First-principles data

| Compound | Space group | System | Functional | Remark | Surface formation energy [J m-2] |
|---|---|---|---|---|---|
| AlPd$_2$Zr$_2$Sb(110) surface | I$\bar{4}$2d | film 11.0 angstroms in thickness | WC | doubtful: it includes the strain energy of another functional's geometry | 1.90 |
| t-hafnia(100) surface | - | film 7.1 angstroms in thickness | PET-OMat-S+D3(BJ) (machine-learned potential) | doubtful: the cells may differ in a second way, such as a distortion that only some of them made, so their differences needn't come from the stated change | 1.38 |
| Sc4Ir2Si | R-3m | (0001) surface, 14.6 Å film | r²SCAN+SOC | doubtful: it includes the strain energy of another functional's geometry | 1.15 |
| CaBSi(11$\bar{2}$0) surface | P$\bar{6}$m2 | film 10.6 angstroms in thickness | HSE06 | doubtful: it includes the strain energy of another functional's geometry | 1.56 |